Simulation summary

r²SCAN ΔSCF on r²SCAN+rVV10 geometries run on dimerized (100) surface of Si0.5Ge0.5 with (2×1) periodicity and one hydrogen atom adsorbed on each dimer atom, O atom (in C5H13AlO; bonded to C and Al, and to Si of the surface) of reacted AlMe2(OiPr) (inserted into a surface Ge-Si bond), coverage 0.82 per nm² (remark: not checked against measurements; one random arrangement of the alloy; other products may be lower) finished: O 1s core-level shift with respect to O bound to C and Al in gaseous dimethylaluminum isopropoxide = 0.89 eV, initial-state part of the O 1s shift (relative to O bonded to C and Al in gaseous AlMe2(OiPr)) = 2.81 eV, final-state (screening) part of the O 1s shift (relative to O bonded to C and Al in gaseous AlMe2(OiPr)) = -1.92 eV
HSE06 ΔSCF on r²SCAN geometries run on a-In–Ga–Zn–O with cation ratio In:Ga:Zn = 2:1:3, O atom (neighbours Ga at 1.80 Å (which has 4 O), In at 2.15 Å (5 O), In at 2.19 Å (5 O); 2.53 Å from the defect) at an O vacancy holding one H (charge +1; as H on metal; the missing O was bonded to 1 In, 2 Ga and 1 Zn; nearest metals Ga at 1.8 Å, Zn at 2.0 Å, Ga at 2.3 Å, In at 2.6 Å and In at 3.3 Å) (remark: not checked against measurements; a learned potential made the glass; without the cell's charged background, about 0.2 eV higher per unit of positive charge) finished: core-electron binding energy shift ΔCEBE of O 1s from the O mean in the defect-free film = -0.21 eV
PBEsol ΔSCF on r²SCAN+rVV10 geometries run on clean Ta(110), O atom (in C2H5O; bonded to C, and to 3 Ta of the surface) of reacted EtOH (split into C2H5O (on Ta) and H (on Ta)), coverage 0.81 per nm² (remark: not checked against measurements; other products may be lower) finished: core-level O 1s binding-energy shift (relative to O bonded to H and C in gaseous EtOH, after adding the adsorbate-free surface's work function) = -1.47 eV
HSE06 ΔSCF on r²SCAN geometries run on melt-quenched amorphous InGaZnO4 (quench rate 270 K/ps), O atom (neighbours Ga at 1.83 Å (which has 4 O), Ga at 1.85 Å (4 O), In at 2.30 Å (3 O); 2.96 Å from the defect) at an O vacancy holding one H (charge -1; as H on metal; the missing O was bonded to 2 In and 1 Zn; nearest metals In at 1.9 Å, In at 2.0 Å, In at 2.6 Å, Ga at 3.2 Å and Ga at 3.3 Å) (remark: not checked against measurements; a learned potential made the glass; metals trap two of the electrons, and in HSE06 such forms are almost never as stable as charge +1; includes a lasting rearrangement of the glass; without the cell's charged background, about 0.2 eV higher per unit of positive charge) finished: core-electron binding energy shift ΔCEBE of O 1s from the O mean in the defect-free film = 0.28 eV
LAK ΔSCF on r²SCAN geometries run on amorphous In-Zn mixed oxide with a molar In-to-Zn ratio of 1:1, O atom (neighbours Zn at 1.96 Å (which has 4 O), Zn at 2.03 Å (4 O), In at 2.05 Å (5 O), In at 2.42 Å (3 O); 3.21 Å from the defect) at an O vacancy holding one H (charge -1; as H on metal; the missing O was bonded to 1 In and 3 Zn; nearest metals Zn at 1.8 Å, Zn at 2.1 Å, In at 2.2 Å, Zn at 2.4 Å and Zn at 3.3 Å) (remark: not checked against measurements; a learned potential made the glass; it may ionize in a larger cell; metals trap two of the electrons, and in HSE06 such forms are almost never as stable as charge +1; without the cell's charged background, about 0.2 eV higher per unit of positive charge) finished: core-electron binding energy shift ΔCEBE of O 1s from the O mean in the defect-free film = 0.13 eV
PBEsol ΔSCF on r²SCAN+rVV10 geometries run on NiAl(110) (clean surface), O atom (bonded to C, and to Al of the surface) of intact adsorbed EtCOOH, coverage 1.08 per nm² (remark: not checked against measurements) finished: core-level O 1s binding-energy shift (relative to O bonded to C in gaseous EtCOOH, after adding the adsorbate-free surface's work function) = -0.56 eV
r²SCAN ΔSCF on r²SCAN+rVV10 geometries run on clean Ir(111), O atom (bonded to Ru) of intact adsorbed RuO4, coverage 0.98 per nm² (remark: not checked against measurements; at best metastable, as a reacted form is lower) finished: O 1s core-electron binding energy shift (ΔCEBE) relative to O bound to Ru in an isolated RuO4 molecule once the adsorbate-free substrate's work function is added = -4.65 eV, O 1s XPS shift due to initial-state effects, relative to Ru-bound O in RuO4 vapor, after adding the work function of the surface without adsorbate = -0.94 eV, final-state component ΔE_final of the O 1s shift from O bonded to Ru in RuO4 gas, after addition of the work function of the surface without adsorbate = -3.71 eV
r²SCAN ΔSCF on r²SCAN+rVV10 geometries run on amorphous SiO2 with a surface OH density of 4.1 nm⁻², O atom (in a molecule with no bond to the surface; bonded to C and Si) of intact adsorbed Si(nPr)(OMe)3, coverage 0.69 per nm² (remark: not checked against measurements; one small patch, and a learned potential made the glass; the surface is metastable, as it has a lower form) finished: core-level O 1s binding-energy shift (relative to O bonded to C and Si in gaseous Si(nPr)(OMe)3) = 0.12 eV, initial-state part of the O 1s shift (relative to O bonded to C and Si in gaseous Si(nPr)(OMe)3) = 0.73 eV, final-state (screening) part of the O 1s shift (relative to O bonded to C and Si in gaseous Si(nPr)(OMe)3) = -0.61 eV